- NbNi7Pt4 (P-1): DFT (r2SCAN) mean Bader basin volume (Nb) 11.6 Å³, mean Bader basin volume (Ni) 10.7 Å³, mean Bader basin volume (Pt) 16.8 Å³
- trigonal Ag6SbO6 (P-31c): DFT (r2SCAN) nearest neighbours (Sb–O) 2.01 Å, nearest neighbours (Ag–O) 2.10 Å